NiSi (Pnma), As-F pair (As on Si's site and F off-centre on a vacant Si site), MnP type structure, 96-site supercell / r2SCAN / As–F distance in the lowest-energy configuration found: 3.00 angstrom